CsCo2Se2 [No. 139]
functional: r²SCAN+rVV10
formation energy from the elements: -0.61 eV atom⁻¹

chromium ferrite (Fe2CrO4) [No. 115]
functional: r²SCAN+U
formation energy from the elements: -1.90 eV atom⁻¹

RbMgP [No. 129]
functional: HSE06 hybrid DFT
formation energy from the elements: -0.71 eV atom⁻¹

NaHgTl2 [P4/mmm]
functional: r2SCAN meta-GGA
formation energy from the elements: -0.12 eV atom⁻¹

TlLu(CO3)2 [No. 150]
functional: PBE0
formation energy from the elements: -1.96 eV atom⁻¹

AlRuO4 [No. 109]
functional: r²SCAN+rVV10
formation energy from the elements: -2.04 eV atom⁻¹

Na3NbSe4 [No. 31]
functional: DFT (PBE)
formation energy from the elements: -0.97 eV atom⁻¹

strontium manganite (SrMnO3) [No. 12]
functional: r2SCAN meta-GGA
formation energy from the elements: -2.62 eV atom⁻¹

yttrium(III) formate (Y(HCO2)3) [No. 160]
functional: r2SCAN meta-GGA
formation energy from the elements: -1.54 eV atom⁻¹

Ta4V2Ni3Si3 [Amm2]
functional: r2SCAN meta-GGA
formation energy from the elements: -0.54 eV atom⁻¹

CsCoFeO4 [P312]
functional: r2SCAN meta-GGA
formation energy from the elements: -1.53 eV atom⁻¹

CuCr2Se4 [Fd-3m]
functional: DFT (PBE)
formation energy from the elements: -0.48 eV atom⁻¹